DFT results

r²SCAN run on ordered NaMgAs0.5Sb0.5 [#99] finished: effective mass of electrons = 0.22 mₑ
LDA run on NaAgZnSnS4 [#82] finished: effective mass of electrons = 0.18 mₑ
r²SCAN run on In2STeSe [#9] finished: effective mass of electrons = 0.16 mₑ
r2SCAN+D3(BJ) run on Mg3ZnSe4 [Cm] finished: effective mass of electrons = 0.20 mₑ